Within HSE06, GaZnAgTe3(010) (space group #8) (8.7 Å thick layer) is found to have an E_vac − E_CBM of 3.5 eV.
Within vdW-DF2, the (110) surface of TiFeIrGa (space group F-43m) (10.5 Å film) is found to have a magnetic moment per atom of 0.1 Bohr magnetons per atom.
Within GGA-PBEsol, AgInSTe (space group Cc) (remark: without LO-TO splitting) is found to have a highest Γ-point phonon frequency of 288 cm^-1.
Zr2SiGeO8 (space group I-4m2) was studied in r²SCAN, where its C33 equals 456.7 GPa, its C44 equals 97.83 GPa, its isotropic Poisson ratio (VRH) equals 0.305, its longitudinal wave velocity of the polycrystalline aggregate equals 8.369 km/s, its transverse sound velocity v_t of the polycrystalline aggregate equals 4.430 km/s and its elastic-constant Debye temperature T_D equals 655.2 K.